When w-GaN:Nd with Nd at 33.3% of cation sites (cell and ions relaxed to zero stress, single Ga32Nd16N48 SQS cell) is calculated with HSE06 (remark: not checked against measurements), the vL along c at constant D is 6.02 km/s.